Calculated properties

PET-OMat-S (machine-learned potential) predicts that PdPtNi₂Sn₄ (space group P4mm) has a mean atomic volume of 18.4 Å³/atom.